Computed values

Within transition-state theory on ωB97M-V//r2SCAN+rVV10 with a CCSD(T) cluster correction, the etch step (*O)Si(CH3)3 + HF(g) + HF(g) → (*O)SiF(CH3)2 + CH4(g) + HF(g) (HF replacing CH3, with a second HF as the proton's relay) on trimethylsilylated α-cristobalite SiO$_2$(101) with 2.4 OSiMe3 and 2.4 OH per nm² (1.63 nm² supercell) (remark: r2SCAN+rVV10 missed its lab check on barriers; a higher saddle may lie on the way) is found to have a lg(k/s⁻¹) at 25 °C, reactant already adsorbed of -23.9, a lg(k/s⁻¹) at 250 °C, reactant already adsorbed of -8.2 and a lg(k/s⁻¹) at 600 °C, reactant already adsorbed of 0.1.